DFT results

compound, space group, case, method, largest paramagnetic-state d-shell local moment at long times [μ_B], maximum short-time (τ = 0) d-shell moment [μ_B], mass enhancement m*/m
NbMoVS6, "Cm, No. 8", +2% biaxial strain in the (001) plane, PBEsol+DMFT, 0.398, 1.801, 1.305